| crystal | system | method | remark | core-level Si 2p3/2 binding-energy shift (relative to Si bonded to O and 3 C in gaseous SiMe3(OMe)) [eV] |
|---|---|---|---|---|
| clean (-111)-oriented monoclinic HfO2 surface | Si atom (bonded to O and 3 C) of intact adsorbed SiMe3(OMe), adsorbed at a surface density of 0.76 × 10¹⁴ per cm² | HSE06 ΔSCF on r2SCAN+rVV10 geometries | not checked against measurements | 0.50 |